Calculated properties

compound & symmetry & system & functional & density of states N(E) averaged over approximately EF ± 0.2 eV [states/eV per atom] \\
\hline
La2Ni2Ga3Al & Cmmm & (100) facet, slab thickness = 10.6 Å & DFT-PBE & 0.960 \\